Computed values

Formula, Space group, Case, Theory, Remark, Surface energy [J/m²]
LiSnTe2, C2/c, (001) surface, r2SCAN+rVV10, -, 0.36
NaZnPO4, P21/c, (100) surface, r2SCAN+rVV10, -, 0.66
Ba15SrO4F24, Cm, (201) surface, r²SCAN, -, 0.38
Eu3H, P63/mcm, (21-30) surface, r²SCAN, -, 0.64
NaHgGe(102̄) slab, "P2₁/c, no. 14", -, r²SCAN, -, 0.43
Cu₉Au₅(100) slab, "C2/m, no. 12", -, r²SCAN, -, 1.30
Ga₂₇As₂₆N(001) slab, "P1, no. 1", -, r²SCAN, may be polar, 0.87
La₂MgO₄(100) slab, "Cmce, no. 64", -, r²SCAN, may be polar, 2.37
Y₅Ir₃(211) slab, "P4/ncc, no. 130", -, r²SCAN, -, 1.23
Sc₃CoGe₂(102) slab, "Pnma, no. 62", -, r²SCAN, -, 1.42
BiSb₂Te₄(0001) slab, "R3̄m, no. 166", -, r2SCAN+D4, -, 0.15
InGaSe₃(101̄1) slab, "P6₁, no. 169", -, r²SCAN, -, 0.36
LiVMoO₆(201) slab, "Cm, no. 8", -, r²SCAN, -, 0.32
ScZn₁₁Al(011) slab, "Imm2, no. 44", -, r²SCAN, -, 1.03
Rb₆OBr₄(101̄1) slab, "R3̄c, no. 167", -, r2SCAN+rVV10, -, 0.28
sodalite-type Ca₄Al₆O₁₃(110) slab, -, -, r²SCAN, -, 1.35
CuGa, Pnma, (101) surface, RPBE, -, 0.63
MoAs(112̄2) slab, "P6̄m2, no. 187", -, r²SCAN, -, 1.72
ZnBe₃Te₄(110) slab, "P4̄3m, no. 215", -, r²SCAN, -, 0.39
ScIrCu(100) slab, "Imma, no. 74", -, r²SCAN, -, 1.94
Ba₄CaCuSi₈B₄O₂₈(100) slab, "Fmm2, no. 42", -, r²SCAN, -, 1.05
Er₃CuGa₂Al₃(112̄1) slab, "P6̄2m, no. 189", -, r²SCAN, -, 1.35
Rb₂Pb₂O₃(310) slab, "I2₁3, no. 199", -, r²SCAN, -, 0.40
Sc4TiCo5, P4/mmm, (110) surface, r²SCAN, -, 1.94